LAK run on YScNb2O8 (I-4) (remark: doubtful: it includes the strain energy of another functional's geometry) finished: energy of mixing from YNbO4 and ScNbO4 in the I41/a structure = 13.63 meV/atom